{"formula": "HgSb₂SeSCl₂", "sg": "Cm, no. 8", "xc": "AM05", "computed min. direct gap [eV]": 0.870}
{"formula": "Sn₂Al₂Co", "sg": "C2/m, no. 12", "xc": "MACE-MPA-0 (machine-learned potential)", "average volume per atom [Å³/atom]": 19.1}